Simulation summary

Compound & Case & Theory & Remark & Thermodynamic threshold energy at 0 K [eV] \\
\hline
dissociation of an isolated GaCl$_3$(C$_2$H$_4$) molecule into GaCl$_2$(C$_2$H$_4$) and Cl⁻ upon capture of a free electron & - & r2SCAN-D4//ωB97X-D3(BJ) & not checked against measurements & 0.41 \\
dissociative attachment of a free electron to SOF$_4$ (gas phase, products SF$_4$⁻ and O) & - & CCSD(T)//ωB97X-D3(BJ) & not checked against measurements & 2.22 \\
the gas-phase dissociative ionization e⁻ + TiOF2 → TiOF⁺ + F + 2 e⁻ & - & ωB97M-V//ωB97X-D3(BJ) & not checked against measurements & 14.15 \\
Au⁺ + O⁻ ion-pair channel in gas-phase electron–AuO collisions & - & ωB97M-V//ωB97X-D3(BJ) & not checked against measurements; unsure, as CCSD(T) disagrees; includes a large, rough spin-orbit shift & 9.59 \\
gas-phase dissociative electron attachment e⁻ + i-C3F7CN → CF3CFCN + CF3⁻ & parent molecule: heptafluoroisobutyronitrile & B2GP-PLYP-D3(BJ)//ωB97X-D3(BJ) & not checked against measurements & 1.72 \\
the gas-phase dissociative electron attachment e⁻ + InCl(NH2)2 → InCl(NH2) + NH2⁻ & - & ωB97M-V//ωB97X-D3(BJ) & not checked against measurements & 2.35 \\
gas-phase dissociative electron attachment e⁻ + Ir(acac)2 → Ir(acac)⁻ + acac & acac: acetylacetonato & ωB97M-V//ωB97X-D3(BJ) & not checked against measurements; a ground state's spin is unsure & 4.32 \\
gas-phase ion-pair formation e⁻ + SnMe3(OiPr) → SnMe2(OiPr)⁺ + CH3⁻ + e⁻ & - & r2SCAN-D4//ωB97X-D3(BJ) & not checked against measurements & 9.21 \\
gas-phase ion-pair formation e⁻ + InMe3(CO) → InMe2(CO)⁺ + CH3⁻ + e⁻ & - & CCSD(T)//ωB97X-D3(BJ) & not checked against measurements & 8.33 \\
dissociation of an isolated SnH(NH$_2$)$_2$ molecule into Sn(NH$_2$)$_2$ and H⁻ upon capture of a free electron & - & B2GP-PLYP-D3(BJ)//ωB97X-D3(BJ) & not checked against measurements & 0.40 \\
gas-phase dissociative electron attachment e⁻ + EtCHO → CH3CHCHO + H⁻ & parent molecule: propanal & r2SCAN-D4//ωB97X-D3(BJ) & not checked against measurements & 2.85 \\
gas-phase ion-pair dissociation e⁻ + MoO(OH)$_2$ → Mo(OH)$_2$⁺ + O⁻ + e⁻ & - & B2GP-PLYP-D3(BJ)//ωB97X-D3(BJ) & not checked against measurements; a ground state's spin is unsure & 12.49 \\
gas-phase dissociative electron attachment e⁻ + Sn(NEtMe)4 → Sn(NEtMe)3⁻ + NEtMe & - & r2SCAN-D4//ωB97X-D3(BJ) & not checked against measurements & -0.20 \\
gas-phase ion-pair dissociation e⁻ + AlH$_2$I → AlH$_2$⁺ + I⁻ + e⁻ & - & CCSD(T)//ωB97X-D3(BJ) & not checked against measurements & 7.74 \\
F⁻ production by DEA to gas-phase RuF2(CO)2 with RuF(CO)2 as the neutral fragment & - & B2GP-PLYP-D3(BJ)//ωB97X-D3(BJ) & not checked against measurements; a ground state's spin is unsure & -0.18 \\
dissociative electron attachment to gas-phase Fe(CO) giving Fe⁻ + CO & - & CCSD(T)//ωB97X-D3(BJ) & not checked against measurements; a ground state's spin is unsure; the neutral has a lower form & 0.15 \\
the gas-phase ion-pair formation e⁻ + SnCl2I → SnClI⁺ + Cl⁻ + e⁻ & - & ωB97M-V//ωB97X-D3(BJ) & not checked against measurements & 7.60 \\
gas-phase ion-pair dissociation e⁻ + MgClBr → MgCl⁺ + Br⁻ + e⁻ & - & ωB97M-V//ωB97X-D3(BJ) & not checked against measurements & 8.50 \\
gas-phase dissociative electron attachment e⁻ + GaMe(NHtBu) → Ga(NHtBu) + CH3⁻ & - & r2SCAN-D4//ωB97X-D3(BJ) & not checked against measurements & 1.25 \\
Ru⁺ + I⁻ ion-pair channel in gas-phase electron–RuI collisions & - & r2SCAN-D4//ωB97X-D3(BJ) & not checked against measurements; includes a large, rough spin-orbit shift; an atom's spin-orbit lowering may be too small & 7.16 \\
the gas-phase dissociative ionization e⁻ + InCl2(OH2) → InCl2 + H2O⁺ + 2 e⁻ & - & CCSD(T)//ωB97X-D3(BJ) & not checked against measurements & 13.15 \\
gas-phase reaction e + CHFBrI → CFBrI + H⁺ + 2e & - & ωB97M-V//ωB97X-D3(BJ) & - & 17.52 \\
gas-phase dissociative ionization e⁻ + InMeF → InF + CH3⁺ + 2 e⁻ & - & CCSD(T)//ωB97X-D3(BJ) & not checked against measurements & 10.24 \\
gas-phase dissociative electron attachment e⁻ + Zn(CH2SiMe3)Cl → Zn(CH2SiMe3) + Cl⁻ & - & ωB97M-V//ωB97X-D3(BJ) & not checked against measurements & 1.10 \\
electron attachment to an isolated HfF$_2$(OH)$_2$ molecule with dissociation into neutral HfF$_2$(OH) and the OH⁻ anion & - & ωB97M-V//ωB97X-D3(BJ) & not checked against measurements & 4.06 \\
gas-phase dissociative electron attachment e⁻ + AcOEt → OAc + C2H5⁻ & parent molecule: ethyl acetate & PBE0-D3(BJ)//ωB97X-D3(BJ) & not checked against measurements & 3.95 \\
gas-phase dissociative ionization e⁻ + TeEt2 → TeEt + C2H5⁺ + 2 e⁻ & - & B2GP-PLYP-D3(BJ)//ωB97X-D3(BJ) & not checked against measurements & 10.18 \\
gas-phase electron–WOS collision process yielding the WO⁺ fragment ion, a neutral S atom and 2 free electrons & - & B2GP-PLYP-D3(BJ)//ωB97X-D3(BJ) & not checked against measurements; a ground state's spin is unsure & 12.82 \\
gas-phase ion-pair formation e⁻ + CH2=C=O → CHCO⁺ + H⁻ + e⁻ & parent molecule: ketene & CCSD(T)//ωB97X-D3(BJ) & not checked against measurements & 13.72 \\
dissociation of an isolated MgClBr molecule into MgBr and Cl⁻ upon capture of a free electron & - & B2GP-PLYP-D3(BJ)//ωB97X-D3(BJ) & not checked against measurements & 1.11 \\
gas-phase dissociative electron attachment e⁻ + LaH(OMe)2 → LaH(OMe)⁻ + OCH3 & - & B2GP-PLYP-D3(BJ)//ωB97X-D3(BJ) & not checked against measurements & 4.13 \\
gas-phase ion-pair formation e⁻ + W(vinyl)F5 → WF5⁻ + C2H3⁺ + e⁻ & - & r2SCAN-D4//ωB97X-D3(BJ) & not checked against measurements & 9.18 \\